First-principles data

compound; method; remark; k_hop per path along the easiest direction (T = 25 °C) [s⁻¹]; k_hop per path along the easiest direction (T = 100 °C) [s⁻¹]; k_hop per path along the easiest direction (T = 250 °C) [s⁻¹]; k_hop per path along the easiest direction (T = 400 °C) [s⁻¹]
a single Cu adatom on Cu(111) under 3% of biaxial tension; transition-state theory on r²SCAN+rVV10; "not checked against measurements; only a scale, as the barrier is under 3 kT"; 1.7e+11; 2.8e+11; 4.9e+11; 6.8e+11